Computed values

cubic scandium oxide, Al–Zr complex (Al$_\text{Sc}$–Zr$_\text{Sc}$), in its lowest form at each charge by r2SCAN (remark: not checked against measurements) -> lowest principal elastic dipole moment at charge +1 and E$_{F}$ = E$_{v}$ (positive sign: defect expands the lattice) -8.0 eV, P$_{2}$ (principal elastic dipole components ordered P$_{1}$ ≤ P$_{2}$ ≤ P$_{3}$, positive = expansive), q = +1, E$_{F}$ = E$_{VBM}$ -7.7 eV, highest principal component of the elastic dipole tensor, P$_{max}$ (charge state +1, Fermi level at the valence band maximum, positive for expansion of the host) -6.6 eV
amorphous mixed oxide of indium, gallium and zinc in the atomic proportions 1:2:1, Ga atom (bonded to 4 O; 2.41 Å from the defect) at interstitial H (charge -1; as a hydroxyl; nearest metals Ga at 2.3 Å, Ga at 2.4 Å, In at 2.5 Å, Ga at 2.6 Å and In at 2.9 Å) by HSE06 on r²SCAN geometries (remark: such values missed their lab check; a learned potential made the glass; metals trap two of the electrons, and in HSE06 such forms are almost never as stable as charge +1; includes a lasting rearrangement of the glass) -> C_Q(⁷¹Ga) -16.5 MHz
monoclinic HfO2 (P21/c), Ti on Hf's site next to interstitial Li, charge +1, atom: Ti with 7 O at 1.91 to 2.49 Å and 1 Li at 2.37 Å, part of the defect by r²SCAN ΔSCF (remark: such values missed their lab check, which had only other elements) -> Ti 2p core-level shift with respect to Ti_Hf in the 0 charge state 0.24 eV, Ti 2p BE shift due to initial-state effects, relative to the Ti-on-Hf defect at q = 0 0.24 eV, final-state screening term in ΔE$_{B}$(Ti 2p) relative to Ti_Hf(q = 0) 0.00 eV
H/InN(0001), reaction SiH2(g) + H* → SiH3* (insertion in a surface bond) at a surface In atom, H on three top atoms in four, 1.30 nm² cell by r²SCAN+rVV10 (remark: not checked against measurements; a structure isn't fully relaxed) -> ΔE$_{ads}$ before reaction (negative if bound) -2.17 eV, ΔE$_{rxn}$ from the separated reactants to the product, at the most favourable site found -3.18 eV
β-silicon nitride (P6$_{3}$/m), Al–Si complex (Al$_\text{Si}$–Si$_\text{N}$), on the N site with 3 Si neighbours at a mean 1.74 Å, net spin 0 μB at charge 0 and 1 μB at charge -1, in a metastable form at charge 0 by HSE06 (remark: one charge is never the lowest (negative U); the pair isn't bound at some charges; from an extrapolated curve; such barriers missed their lab check, and real ones can be far lower) -> hole capture barrier E$_{b}$ (classical, CCD, initial charge state q = -1) 1.60 eV
bare NiAl(110), ordered monolayer of the alkyne C20H38 (R-C≡CH → RCC* + ½ H2, R = octadecyl), 4.33 molecules per nm², 1 per cell by optB88-vdW on rev-vdW-DF2 geometries (remark: not checked against measurements; noisy by about 0.05 eV) -> φ (uncoated substrate) 4.92 eV
the reaction Al(CH3CH(CH2)CH3)3Cl* → Al(CH3CH(CH2)CH3)3* + Cl* on Al-terminated D023-ZrAl3(110) by RPBE//rev-vdW-DF2 (remark: a reactant or product has no intact minimum) -> forward activation barrier from the adsorbed reactant 0.47 eV
β-ZrF$_{4}$(100) surface, ligand transfer F* + AlCl(CH3)2 → Cl* + AlF(CH3)2, which hands Cl to a top Zr atom (originally bonded to 6 F), 1.54 nm² cell by ωB97M-V//r²SCAN+rVV10 (remark: r2SCAN+rVV10 missed its lab check on barriers; a higher saddle may lie on the way; a lower path may exist; a more strongly bound state lies off this path) -> overall barrier height with desorption, max(E$_{j}$ − E$_{i}$) for state j after state i 1.80 eV
RhSi (Pnma), Cd migration by the interstitial mechanism, axes b < a < c by r2SCAN -> q$_{Bader}$(Cd) at the transition state -0.09 e, transition-state cadmium magnetic moment 0 μ_B, transition-state relaxation volume 25.3 Å^3, nearest cadmium-silicon distance at the transition state 2.31 Å, nearest cadmium-rhodium distance at the transition state 2.54 Å
amorphous In$_{2}$O$_{3}$, In atom (neighbours O at 2.07, 2.12, 2.16, 2.27, 2.27 and 2.30 Å; nearest metal In at 3.09 Å; 2.69 Å from the defect) at interstitial H (charge +1; as a hydroxyl; nearest metals In at 2.4 Å, In at 2.4 Å, In at 2.5 Å, In at 2.7 Å and In at 3.5 Å) by LAK on r²SCAN geometries (remark: such values missed their lab check, which had only other elements; a learned potential made the glass; the structure isn't a minimum in HSE06; the sign means little, as η is near 1) -> ¹¹⁵In nuclear quadrupole coupling constant (C_Q) 255 MHz, EFG tensor asymmetry 0.99
amorphous In-Ga-Zn oxide (In:Ga:Zn = 5:1:6), O atom (bonded to 2 In and 2 Zn; 2.91 Å from the defect) at interstitial H (charge +1; as a hydroxyl; nearest metals Ga at 2.4 Å, In at 2.6 Å, Zn at 2.9 Å, In at 3.1 Å and In at 3.2 Å) by r2SCAN (remark: not checked against measurements; a learned potential made the glass; without the cell's charged background, about 0.2 eV higher per unit of positive charge; with the core hole its sign may differ) -> initial-state O 1s binding energy relative to the average for oxygen in the defect-free film -0.14 eV, initial-state oxygen 1s core-electron binding energy minus that of the same atom without the defect -0.17 eV
TaN (P-62m), ε-phase structure, in tension along [10-10], other stresses relaxed by RPBE -> true stress σ at a tensile strain of 1% 4.08 GPa, true stress σ at a tensile strain of 2.5% 9.87 GPa, true stress σ at a tensile strain of 5% 18.7 GPa, true stress σ at a tensile strain of 7.5% 26.2 GPa, true stress σ at a tensile strain of 10% 32.7 GPa, true stress σ at a tensile strain of 12.5% 37.8 GPa